Calculated properties

Hf3ZrNi4 (Imm2) by r²SCAN => rms electron velocity at the Fermi level 3.96 10⁵ m/s, a-axis plasma frequency 3.04 eV, ω_p,b 4.22 eV, plasma energy along the c direction 3.47 eV
CaCu5-type ThCo5 by r²SCAN => rms electron velocity at the Fermi level 2.70 10⁵ m/s, a-axis plasma frequency 3.02 eV, ω_p,b 3.02 eV, plasma energy along the c direction 3.81 eV
ScOs5Al7 (I4mm) by r²SCAN => rms electron velocity at the Fermi level 3.42 10⁵ m/s, a-axis plasma frequency 3.52 eV, ω_p,b 3.52 eV, plasma energy along the c direction 2.11 eV
Co3BeAl2 (P4/mmm) by r²SCAN => rms electron velocity at the Fermi level 5.60 10⁵ m/s, a-axis plasma frequency 4.84 eV, ω_p,b 4.84 eV, plasma energy along the c direction 3.78 eV
TaNiAl (Imma) by r²SCAN => rms electron velocity at the Fermi level 3.03 10⁵ m/s
B33 ZrNi (Cmcm) by r²SCAN => rms electron velocity at the Fermi level 4.25 10⁵ m/s, a-axis plasma frequency 4.18 eV, ω_p,b 3.53 eV, plasma energy along the c direction 3.30 eV
Ru2Si (Pnma) by r²SCAN => rms electron velocity at the Fermi level 3.01 10⁵ m/s, a-axis plasma frequency 2.94 eV, ω_p,b 4.45 eV, plasma energy along the c direction 3.29 eV
ScTi2W2NiCu3 (I4mm) by r²SCAN => rms electron velocity at the Fermi level 3.47 10⁵ m/s